{"formula": "orthorhombic AlYC", "sg": "Cmcm, orthorhombic", "xc": "phonons alone in r2SCAN, at 300 K", "electron λ_mfp (300 K, r2SCAN) [nm]": 20.1}
{"formula": "hexagonal Be2ZrScC2", "sg": "P-6m2, hexagonal", "xc": "phonons alone in r2SCAN, at 300 K", "electron λ_mfp (300 K, r2SCAN) [nm]": 8.8}
{"formula": "trigonal Sc3Sb2S", "sg": "P-3m1, trigonal", "xc": "phonons alone in r2SCAN, at 300 K", "electron λ_mfp (300 K, r2SCAN) [nm]": 6.7}
{"formula": "Pt2InSb", "sg": "P-6m2", "xc": "phonons alone in r2SCAN, at 300 K", "electron λ_mfp (300 K, r2SCAN) [nm]": 11.8}
{"formula": "B2 HgLu", "xc": "phonons alone in r2SCAN, at 300 K", "electron λ_mfp (300 K, r2SCAN) [nm]": 6.4}
{"formula": "orthorhombic PtCa2LiN2", "sg": "Pmmm, orthorhombic", "xc": "phonons alone in r2SCAN, at 300 K", "electron λ_mfp (300 K, r2SCAN) [nm]": 64.4}
{"formula": "cubic Pd3RhMg4", "sg": "Im-3m, cubic", "xc": "phonons alone in r2SCAN, at 300 K", "electron λ_mfp (300 K, r2SCAN) [nm]": 41.4}
{"formula": "tetragonal Nb3AcK2O9", "sg": "P4/mmm, tetragonal", "xc": "phonons alone in r2SCAN, at 300 K", "electron λ_mfp (300 K, r2SCAN) [nm]": 7.1}
{"formula": "MgBeSi", "sg": "P-6m2", "xc": "phonons alone in r2SCAN, at 300 K", "electron λ_mfp (300 K, r2SCAN) [nm]": 10.3}
{"formula": "tetragonal ThPbTe", "sg": "I4/mmm, tetragonal", "xc": "phonons alone in r2SCAN, at 300 K", "electron λ_mfp (300 K, r2SCAN) [nm]": 20.1}
{"formula": "hexagonal Sn2K", "sg": "P63/mmc, hexagonal", "xc": "phonons alone in r2SCAN, at 300 K", "electron λ_mfp (300 K, r2SCAN) [nm]": 4.5}
{"formula": "CsRh2P2", "sg": "I4/mmm", "xc": "phonons alone in r2SCAN, at 300 K", "electron λ_mfp (300 K, r2SCAN) [nm]": 13.6}
{"formula": "trigonal In2Mg3N", "sg": "P-3m1, trigonal", "xc": "phonons alone in r2SCAN, at 300 K", "electron λ_mfp (300 K, r2SCAN) [nm]": 10.8}
{"formula": "tetragonal AlBe3Pd4", "sg": "P4/mmm, tetragonal", "xc": "phonons alone in r2SCAN, at 300 K", "electron λ_mfp (300 K, r2SCAN) [nm]": 15.9}
{"formula": "cubic Pd2Na", "sg": "Fd-3m, cubic", "xc": "phonons alone in r2SCAN, at 300 K", "electron λ_mfp (300 K, r2SCAN) [nm]": 13.5}
{"formula": "hexagonal InRh3", "sg": "P63/mmc, hexagonal", "xc": "phonons alone in r2SCAN, at 300 K", "electron λ_mfp (300 K, r2SCAN) [nm]": 7.7}